{"compound": "reaction Pt(acac)2(g) + 3/2 SiH(CH3)3(g) → Pt(s) + 3/2 SiH3OC(CH3)(CHC(CH3)(O))(g) + 1/2 CH3C(CH2)OH(g) + 5/2 C2H4(g) + 1/2 HCHO(g)", "system": "acac: acetylacetonate", "method": "r²SCAN+rVV10//rev-vdW-DF2", "remark": "this method missed its lab check, putting depositions too far uphill", "electronic reaction energy ΔEr [eV]": 3.61, "reaction free energy at 200 °C with each gas at 1 bar [eV]": 1.41, "reaction free energy at 300 °C with each gas at 1 bar [eV]": 1.02, "reaction free energy at 400 °C with each gas at 1 bar [eV]": 0.63}
{"compound": "Si0.75Ge0.25(001) channel strained to Si with HfO2/SiO2 as gate dielectric", "system": "Si dangling bond (backed by two Ge and one O) with added S (charge -1; 0.9 Å into the amorphous SiO2 from the Si0.75Ge0.25/SiO2 interface at the channel's lower face; nearest its centre are S at 1.0 Å, Si at 1.0 Å and O at 2.2 Å) in a stack", "method": "PBEsol on HSE06 geometries", "remark": "atoms' shifts narrowly missed their lab check; one small model of the interface; the alloy is an ordered stand-in", "defect-induced O 1s BE shift in the initial-state approximation (one atom, 4.6 Å from the defect center) [eV]": -0.31, "defect-induced Si 2p BE shift in the initial-state approximation (one atom, 4.8 Å from the defect center) [eV]": -0.17, "defect-induced Si 2p BE shift in the initial-state approximation (one atom, 4.9 Å from the defect center) [eV]": -0.19}
{"compound": "molybdenite (MoS2)", "space_group": "P6_3/mmc", "system": "H-Ta pair (H_i–Ta_Mo), 2H polytype, at the measured lattice, charge 0, C2v symmetry, local vibrational mode: the highest of 4", "method": "DFT-r2SCAN", "harmonic wavenumber ν̃ [cm^-1]": 1562, "harmonic frequency with the defect's H replaced by D [cm^-1]": 1108}
{"compound": "O vacancy in the near-interface region of SiO2 on polar-face Al0.25Ga0.75N", "system": "5.6 Å into amorphous SiO2 from interface 1 (metal-polar Al0.25Ga0.75N(0001)/SiO2), site bonded to 2 Si", "method": "DFT-HSE06", "remark": "one site in one model; not converged with the cell's size; this method missed its lab check", "+1/0 trap level above the valence band edge of amorphous SiO2 [eV]": 3.87, "E_CBM(a-SiO2) − ε(+1/0) [eV]": 3.60}